Hf7PdN8 in Cm (pair in the far arrangement) was studied in r2SCAN meta-GGA (remark: doubtful: a label or description may not fit the structure that was computed), where its DOS within ~0.4 eV of EF equals 0.221 states/eV per atom and its pair interaction energy (negative = attractive) equals -0.576 eV.
CoAg3Zn4 in P4/mmm was studied in HSE06 hybrid DFT (remark: doubtful: it includes the strain energy of another functional's geometry), where its E_form equals 0.04 eV per atom.
Within r2SCAN+SOC, a Ge substitutional on Sb (GeSb) (site 4 of 6) in a sheet of Sb2SSeTe (1/18 substitution) (remark: doubtful: it includes the strain energy of another functional's geometry) is found to have a ΔE_sub of 0.18 eV.
Within HSE06 hybrid DFT, a W substitutional on Mo (WMo) (site 3 of 3) in a sheet of TaMo3ReS10 (1/6 substitution) is found to have a calculated maximum gap around the Fermi energy of 1.160 eV and a calculated occupied-unoccupied gap of 1.160 eV.
A 2D sheet of OsOCl2 in Immm (2-layer) was studied in r2SCAN meta-GGA (remark: doubtful), where its E_vac − EF equals 5.17 eV.
Within r2SCAN meta-GGA, Y2TaNb3Ge4 in C222 is found to have a DOS within ~0.4 eV of EF of 0.300 states/eV per atom and a formation energy referenced to the I4/mmm phases of YTa2Ge2 and YNb2Ge2 of 0.213 meV atom⁻¹.
Within DD-r2SCANH, PbCd3S4 in Cm is found to have a calculated maximum gap around the Fermi energy of 2.588 eV and a calculated occupied-unoccupied gap of 2.588 eV.
The (010) surface plane of Ca2Pd2Ge in C2/c (11.2-Å-thick slab) was studied in r2SCAN meta-GGA, where its DOS within ~0.2 eV of EF equals 0.478 states/eV per atom.